Calculated properties

Cr2MnZnF8(1 0 0) slab [No. 12], 6.8 Å film by DFT (r2SCAN) (remark: not the ground state) -> ionization potential 3.12 eV